r2SCAN+rVV10 predicts that a surface O atom (bonded to 2 Hf, and to C of the adsorbate; 0.2 Å above the adsorbate-free surface's top heavy atom; one of 2 alike) beside intact adsorbed CoCp(CO)2 on clean (001) face of HfO2 in the monoclinic phase (surface coverage 0.95 nm⁻²) (remark: the surface is metastable, as it has a lower form; a bond of the surface opens) has a shortest bond length O-Hf of 2.15 Å, a longest bond length O-Hf of 2.34 Å and a bond length O-C (to the adsorbate) of 1.34 Å.